Simulation summary

We ran r²SCAN on Si: silicon with 1 O and 2 H added, and 1 Si removed, structure fec2b9 and found that its energy referenced to the starting point is -1.57 eV. We ran PBEsol on HfO2: monoclinic HfO2 with 2 N and 1 Si added, and 1 Hf and 1 O removed, structure 00e886 and found that its energy referenced to the starting point is 0.07 eV.